Benchmark for rutile (TiO2)

Young's modulus
- calculated, r2SCAN+rVV10: 305 GPa
- calculated, PBE+D3: 281 GPa
- calculated, SevenNet-l3i5 (machine-learned potential): 260.7 GPa
- calculated, revPBE: 271 GPa
- calculated, vdW-DF3-opt2: 282 GPa
- calculated, LDA: 291.7 GPa
- calculated, HSE: 323.3 GPa
- calculated, r2SCANh: 321 GPa
- calculated, GGA-PBEsol: 287.6 GPa
- calculated, SCAN: 282.9 GPa
- calculated, PBE0: 324.6 GPa
- calculated, GGA-PBE: 278.4 GPa
- calculated, r²SCAN: 307 GPa
- calculated, rVV10: 272 GPa
- measured: 283 GPa (rutile, ceramic)
- measured: 290 GPa (rutile)

C44
- calculated, LDA: 123.9 GPa
- calculated, LAK: 126 GPa
- calculated, B3LYP: 128 GPa
- calculated, CHGNet 0.3.0 (machine-learned potential): 92 GPa
- calculated, vdW-DF2: 112 GPa
- calculated, GGA-PBEsol: 119.1 GPa
- calculated, GGA-PBE: 114.9 GPa
- calculated, SevenNet-l3i5 (machine-learned potential): 101.4 GPa
- calculated, r2SCAN0: 141 GPa
- calculated, r²SCAN: 128 GPa
- calculated, HSE06+D3: 136 GPa
- calculated, PBE0: 133 GPa
- calculated, MACE-MPA-0 (machine-learned potential): 109 GPa
- calculated, HSE: 132.5 GPa
- measured: 123.8 GPa (rutile, single crystal)

Static dielectric constant
- calculated, r2SCAN0: 195
- calculated, LDA: 179.7
- calculated, GGA-PBEsol: 442.4
- calculated, r2SCAN+U: 162.2
- calculated, r2SCAN+D3(BJ)-ATM: 340.9
- calculated, r2SCAN+D3(BJ): 317
- calculated, HSE06+D3: 182
- calculated, HSEsol: 203
- calculated, r²SCAN: 476
- measured: 114 (rutile)
- measured: 100 (rutile, static)